Relaxed structures from a DFT study of Al(CH3CH(CH2)CH3)3 adsorbed on Al-terminated RuAl(100) precovered with 1.2 dmbd per nm²

They can include metastable forms and reference structures, such as a clean host or a free molecule. Learned potentials proposed many of the starting structures, and made any amorphous part.

A slab (Al73C24H47Ru54), relaxed in rev-vdW-DF2 with the first 72 atoms held:
198
Lattice="12.6974 0 0 0 12.6974 0 0 0 30" pbc="T T F"
Al 0 0 6
Al 4.233 0 6
Al 8.465 0 6
Al 2.116 2.116 6
Al 6.349 2.116 6
Al 10.581 2.116 6
Al 0 4.233 6
Al 4.233 4.233 6
Al 8.465 4.233 6
Al 2.116 6.349 6
Al 6.349 6.349 6
Al 10.581 6.349 6
Al 0 8.465 6
Al 4.233 8.465 6
Al 8.465 8.465 6
Al 2.116 10.581 6
Al 6.349 10.581 6
Al 10.581 10.581 6
Ru 2.116 0 7.496
Ru 6.349 0 7.496
Ru 10.581 0 7.496
Ru 0 2.116 7.496
Ru 4.233 2.116 7.496
Ru 8.465 2.116 7.496
Ru 2.116 4.233 7.496
Ru 6.349 4.233 7.496
Ru 10.581 4.233 7.496
Ru 0 6.349 7.496
Ru 4.233 6.349 7.496
Ru 8.465 6.349 7.496
Ru 2.116 8.465 7.496
Ru 6.349 8.465 7.496
Ru 10.581 8.465 7.496
Ru 0 10.581 7.496
Ru 4.233 10.581 7.496
Ru 8.465 10.581 7.496
Al 0 0 8.993
Al 4.233 0 8.993
Al 8.465 0 8.993
Al 2.116 2.116 8.993
Al 6.349 2.116 8.993
Al 10.581 2.116 8.993
Al 0 4.233 8.993
Al 4.233 4.233 8.993
Al 8.465 4.233 8.993
Al 2.116 6.349 8.993
Al 6.349 6.349 8.993
Al 10.581 6.349 8.993
Al 0 8.465 8.993
Al 4.233 8.465 8.993
Al 8.465 8.465 8.993
Al 2.116 10.581 8.993
Al 6.349 10.581 8.993
Al 10.581 10.581 8.993
Ru 2.116 0 10.489
Ru 6.349 0 10.489
Ru 10.581 0 10.489
Ru 0 2.116 10.489
Ru 4.233 2.116 10.489
Ru 8.465 2.116 10.489
Ru 2.116 4.233 10.489
Ru 6.349 4.233 10.489
Ru 10.581 4.233 10.489
Ru 0 6.349 10.489
Ru 4.233 6.349 10.489
Ru 8.465 6.349 10.489
Ru 2.116 8.465 10.489
Ru 6.349 8.465 10.489
Ru 10.581 8.465 10.489
Ru 0 10.581 10.489
Ru 4.233 10.581 10.489
Ru 8.465 10.581 10.489
Al 0.007 4.226 11.949
Al 4.226 4.226 11.936
Al 8.47 4.218 11.95
Al 2.11 6.349 11.944
Al 10.582 6.346 11.945
Al 6.35 6.35 11.939
Al 4.228 8.461 11.947
Al 6.345 10.591 11.943
Al 10.592 10.592 11.941
Al 4.226 0.007 11.973
Al 8.447 0.022 11.994
Al 2.114 2.081 11.993
Al 6.367 2.09 11.992
Al 10.572 2.123 11.967
Al 0.004 8.475 11.966
Al 8.46 8.47 11.953
Al 2.1 10.605 11.972
Al 0.027 12.696 12
Ru 10.573 0.018 13.504
Ru 4.215 2.114 13.519
Ru 2.116 4.228 13.497
Ru 6.346 4.233 13.465
Ru 10.592 4.262 13.483
Ru 4.228 6.353 13.494
Ru 8.481 6.402 13.502
Ru 12.677 6.381 13.509
Ru 2.075 8.444 13.529
Ru 6.379 8.43 13.518
Ru 10.579 8.45 13.451
Ru 0.004 10.569 13.53
Ru 4.208 10.576 13.466
Ru 8.462 10.556 13.482
Ru 0.04 2.104 13.552
Ru 8.469 2.128 13.636
Ru 6.363 12.686 13.594
Ru 2.078 0.017 13.894
Al 10.639 2.149 14.749
Al 4.252 4.244 14.728
Al 8.468 4.319 14.69
Al 12.68 4.261 14.725
Al 2.097 6.334 14.742
Al 6.359 6.318 14.75
Al 4.235 8.473 14.726
Al 6.345 10.503 14.686
Al 10.565 10.558 14.686
Al 2.122 10.475 14.798
Al 4.281 12.689 14.762
Al 6.261 2.197 14.912
Al 10.574 6.379 14.868
Al 8.541 12.6 14.949
Al 12.556 12.67 14.916
Al 2.164 2.256 14.972
Al 8.533 8.487 15.003
Al 12.609 8.463 15.009
C 8.519 2.502 16.02
C 6.238 12.338 15.964
H 8.511 3.564 16.446
H 6.2 11.28 16.407
H 5.311 0.024 16.516
C 7.456 0.285 16.646
C 7.277 1.833 16.631
H 9.463 2.159 16.561
Al 1.926 0.221 16.65
H 11.783 12.209 16.71
H 1.434 3.143 16.867
C 12.113 8.283 17.014
C 9.035 8.36 17.018
C 2.104 2.337 17.236
H 2.865 5.01 17.156
H 9.574 9.298 17.238
H 4.735 9.806 17.212
H 2.231 9.982 17.162
H 4.224 2.87 17.256
H 0.293 5.848 17.334
C 11.239 7.106 17.279
C 9.847 7.153 17.307
H 11.629 9.235 17.296
C 12.68 12.487 17.319
H 8.058 5.938 17.357
H 11.492 4.933 17.618
H 0.346 8.19 17.599
H 8.107 8.35 17.615
H 10.066 0.447 17.709
H 9.528 5.021 17.78
C 11.992 5.897 17.797
H 0.212 11.494 17.754
C 3.337 3 17.909
H 6.624 3.504 17.873
C 9.039 6.001 17.858
H 4.093 12.075 17.912
H 12.148 1.769 18.046
H 1.46 1.949 18.045
C 6.938 2.45 17.984
H 7.939 11.312 17.977
C 3.014 11.87 18.006
C 7.571 12.351 18.04
C 3.109 4.505 18.107
H 3.943 8.47 18.092
C 4.112 9.561 18.088
C 2.793 10.335 18.068
C 12.102 0.723 18.412
H 6.118 1.916 18.483
H 4.002 4.994 18.528
H 6.581 12.311 18.538
C 10.634 0.396 18.649
H 8.234 0.199 18.716
H 7.803 2.442 18.679
H 2.266 4.675 18.799
H 12.149 5.995 18.887
H 8.836 6.183 18.93
H 4.694 9.82 18.99
H 10.523 12.07 19.046
H 2.737 12.294 18.986
H 3.936 1.323 19.205
C 3.664 2.385 19.273
H 1.819 8.825 19.315
C 1.953 9.918 19.28
H 0.954 10.376 19.279
H 10.171 1.094 19.368
H 1.218 0.844 19.684
H 4.503 2.917 19.745
C 0.143 0.637 19.752
H 2.796 2.474 19.948
H 2.464 10.229 20.207
H 0.032 12.325 20.179
H 12.408 1.352 20.47
